With DFT (LDA), we obtain for ordered Sn0.5Si0.5C (space group No. 115) a hole eff. mass (directional harmonic avg.) of 0.386 m_0.